{"compound": "Ca5InGa4", "space_group": "P4/mmm", "method": "r²SCAN", "formation energy [eV/atom]": -0.50}
{"compound": "Na2PuSbS4", "space_group": "P2/m", "method": "r²SCAN", "formation energy [eV/atom]": -1.34}